AuAl (space group No. 11), migration of a lattice Au atom into a neighboring V_Au site, jump between equivalent 2e Au sites (nearest neighbor Al at 2.59 Å), distance 2.93 Å, vector (-0.38, -0.5, -0.01) in fractional coordinates, β = 92° by LAK + a wind-force scattering model (remark: the same calculation in r2SCAN missed its lab check) => electron-wind parameter K = ρZ_wind for I ∥ jump vector, counted negative when the wind drives the atom along the electron flow -204 uOhm cm
gas-phase dissociation n-C3F7I⁺ → CF3CF2CFI + F⁺, parent molecule: heptafluoro-1-iodopropane by ωB97M-V//ωB97X-D3(BJ) (remark: not checked against measurements) => ΔE of dissociation at 0 K 12.23 eV
2H-MoS₂ (monolayer, free-standing), defect: CH_S by rev-vdW-DF2 (remark: a carrier spreads over the cell; such values missed their lab check) => trap level E_t − E_v (0/-1) 0.47 eV, trap depth E_c − E_t (0/-1) 1.26 eV, Fermi-level position of the 0/-1 charge-state transition, with the vacuum level as zero -5.69 eV
OH-terminated amorphous TiO₂ (4.1 OH nm⁻²), inhibitor layer of bis(dimethylamino)dimethylsilane (bound by SiMe2(NMe2)2 + H* → SiC4H12N* + C2H7N), simulation cell cross-section 1.46 nm² by ωB97M-V//r²SCAN+rVV10 (remark: r2SCAN+rVV10 missed its lab check on layers' densities and losses; one patch of a glass that a learned potential made) => coverage-dependent reaction energy per added molecule (0 to 0.7 molecules per nm²) -1.41 eV, coverage-dependent reaction energy per added molecule (0.7 to 1.4 molecules per nm²) -1.49 eV, coverage-dependent reaction energy per added molecule (1.4 to 2 molecules per nm²) -1.20 eV, coverage-dependent reaction energy per added molecule (2 to 2.7 molecules per nm²) -0.73 eV
amorphous-phase In₂O₃, O atom (bonded to 4 In; 3.24 Å from the defect) at interstitial H (charge -1; as a hydroxyl; nearest metals In at 2.6 Å, In at 2.7 Å, In at 2.8 Å, In at 2.8 Å and In at 3.1 Å) by r2SCAN (remark: not checked against measurements; a learned potential made the glass; it may ionize in a larger cell; metals trap two of the electrons, and in HSE06 such forms are almost never as stable as charge +1; includes a lasting rearrangement of the glass; without the cell's charged background, about 0.2 eV higher per unit of positive charge; with the core hole its sign may differ) => initial-state ΔBE(O 1s) vs. the O mean in the defect-free film 0.47 eV, change in the atom's initial-state O 1s binding energy on introducing the defect -0.19 eV
near-interface O vacancy with N incorporated in an amorphous Al₂O₃/bixbyite In₂O₃(001) stack, 1.9 Å from interface 1 on the amorphous Al₂O₃ side by HISS (remark: one site in one model; the glass itself may hold the carrier; the same calculation in HSE06 missed its lab check) => +1/0 ionization level above the VBM of bixbyite In₂O₃ 2.70 eV
gaseous Mo(NH2NH)Cl3 by ωB97X-D3(BJ) => permanent electric dipole moment (μ) 6.56 D
bare W(110) surface relative to amorphous SiO₂ with 4.1 OH nm⁻², initial uptake of HfCl4 with no inhibitor, precursor partial pressure 10 Pa by transition-state theory on optB88-vdW//r²SCAN+rVV10 (no better than guessing on published processes) (remark: r2SCAN+rVV10 missed its lab check on sticking probabilities; first steps on ideal surfaces, not a film's selectivity; one patch of a glass that a learned potential made; the slab has a lower form; this approach missed its lab check on selectivity; uptake on W(110) may be too high) => base-10 logarithm of the uptake rate on W(110) relative to SiO₂ at 150 °C 0.0, base-10 logarithm of the uptake rate on W(110) relative to SiO₂ at 250 °C 0.0, base-10 logarithm of the uptake rate on W(110) relative to SiO₂ at 350 °C 0.1
first intermediate in the aqueous cleavage of the Ge-Ge bond of Ge(GeH3)(OH)2-GeH3 (a cluster model of germanium) by OH⁻ with N(CH3)4⁺, 3 further explicit waters, etchant at 1 mol/L, its parts already together, associative path; at this point: adduct by ωB97M-V/SMD//B3LYP-D4 => Wiberg bond index of the Ge–Ge bond to the leaving group 0.92, IAO partial charge of the central Ge 0.94 e, partial charge on the leaving germanium from intrinsic atomic orbital analysis 0.22 e
gas-phase ion-pair formation e⁻ + SnMeF → SnMe⁺ + F⁻ + e⁻ by ωB97M-V//ωB97X-D3(BJ) (remark: not checked against measurements) => thermochemical threshold E_th(0 K) 8.47 eV
GaN(0001) (0.75 ML OH + 0.25 ML H₂O, occupying all Ga top sites), etch step *Ga + *OH + HCl(g) → *Ga-Cl + H2O(g) (HCl turning OH into H2O), 1.05 nm^2 surface supercell by r²SCAN+rVV10 (remark: not checked against measurements; a higher saddle may lie on the way; other bonds change too; the polar slab has an unscreened field; the saddle covers only a later part of the step; the saddle may be that of another motion; the surface is metastable, as it has a lower form) => transition-state energy relative to the initial state of the path 0.07 eV, apparent activation barrier relative to the separated reactants -0.57 eV
amorphous indium gallium zinc oxide with an atomic ratio of In:Ga:Zn = 1:1:2, O atom (bonded to 1 In, 1 Ga and 1 Zn; 2.95 Å from the defect) at interstitial H (charge -1; as a hydroxyl; nearest metals Ga at 2.4 Å, In at 2.7 Å, In at 2.8 Å, Zn at 3.0 Å and In at 3.0 Å) by r2SCAN (remark: such values missed their lab check; a learned potential made the glass; it may ionize in a larger cell; metals trap two of the electrons, and in HSE06 such forms are almost never as stable as charge +1; includes a lasting rearrangement of the glass) => electric quadrupole coupling constant C_Q of the O-17 nucleus 5.07 MHz, quadrupole asymmetry parameter η 0.21